Simulation summary

We ran DFT-LDA on YCd (Pm-3m) and found that its average DOS within approximately ±0.2 eV of the Fermi level is 1.215 states/eV per atom and its ⟨vF⟩ is 2.792 10⁵ m/s. When B20 ruthenium monosilicide is calculated with DFT (PBEsol), the G_VRH is 111.0 GPa, the Hill Young's modulus EH is 287.1 GPa, the single-crystal elastic constant C11 is 331.5 GPa, the single-crystal elastic constant C12 is 181.2 GPa and the single-crystal elastic constant C44 is 144.3 GPa. In the lab, unstrained ZnO (P63mc) shows a band gap of 3.3 eV (298 K). When wurtzite zinc oxide (under biaxial strain of -0.8% in the (0001) plane) is calculated with DFT (PBE), the calculated smallest valence-to-conduction band gap at the same k-point is 0.726 eV. When Zr4CN3 (P4/mmm) is calculated with DFT (PBEsol), the electrical resistivity at 300 K is 14.6 μΩ·cm. When NiCu₂Pt (F4̄3m) is calculated with r2SCAN meta-GGA, the average DOS within approximately ±0.2 eV of the Fermi level is 0.791 states/eV per atom, the ⟨vF⟩ is 2.722 10⁵ m/s, the spin polarization P close to the Fermi level is -60.02 %, the maximum spin magnetic moment on a single atom is 0.644 μ_B, the Drude ħω_p (rms average over x, y and z) is 5.057 eV and the product of resistivity and electron mean free path, averaged over directions is 10.13 10⁻¹⁶ Ω m². When B2NAs (P-4m2) (+1% biaxial strain in the (100) plane) is calculated with r2SCAN meta-GGA, the average volume per atom is 9.7 A^3/atom. We ran DFT (PBEsol) on Nb₄Al₂CN (P3̄m1) and found that its average DOS within approximately ±0.2 eV of the Fermi level is 0.399 states/eV per atom, its G_VRH is 102.7 GPa, its Hill Young's modulus EH is 259.2 GPa, its single-crystal elastic constant C11 is 286.1 GPa, its single-crystal elastic constant C12 is 74.52 GPa and its single-crystal elastic constant C13 is 162.3 GPa. In the lab, unstrained AlAs (F-43m) shows an electron mass of 0.71 m_e (density-of-states, X minimum). When zinc-blende aluminum arsenide (uniaxial strain ∥ [001]: -1%) is calculated with DFT (PBEsol) (remark: doubtful: the result may have an error that comes from the set-up or the analysis), the electron effective mass is 0.33 m_0. We ran DFT (PBEsol) on WC-type tantalum carbide (P6̄m2) (remark: without LO-TO splitting) and found that its highest optical phonon frequency at Γ is 522 1/cm. We ran rev-vdW-DF2 on antiperovskite Sc₃InC (Pm3̄m) and found that its formation energy per atom is -0.75 eV/atom. We ran EAM (force field) on CuAl₃ (I4/mmm) and found that its average volume per atom is 15.6 A^3/atom. We ran DFT (PBEsol) on ordered CdS₀.₅Se₀.₅ (P4̄m2) (under biaxial strain of -0.8% in the (001) plane) and found that its lattice parameter along the a axis is 4.181 Å, its length of lattice vector c is 6.030 Å, its theoretical density is 5.291 g cm⁻³, its average nearest-neighbor distance is 2.557 Å, its shortest Cd–neighbor distance in the first coordination shell is 2.536 Å and its distance from Cd to its farthest first-shell neighbor is 2.620 Å.